Computed values

rhombohedral In4BSb5 in R3m was studied in PET-OMat-S (machine-learned potential) (remark: without LO-TO splitting), where its top optical phonon equals 502 cm⁻¹. orthorhombic NbW2CN2 in Amm2 was studied in r²SCAN, where its lattice constant a equals 2.855 Å, its lattice constant b equals 2.918 Å, its lattice constant c equals 15.14 Å, its density equals 13.18 g/cm³ and its mean distance to the nearest neighbour equals 2.182 Å. tetragonal MgTa2Sn in P4/mmm was studied in HSE06 (remark: doubtful: it includes the strain energy of another functional's geometry), where its energy of formation equals 0.1 eV per atom. Ru2CuAl in I4/mmm (on the lattice of Pt2CuAl) was studied in r²SCAN, where its lowest optical phonon at the zone centre (negative if imaginary) equals 106.1 cm⁻¹.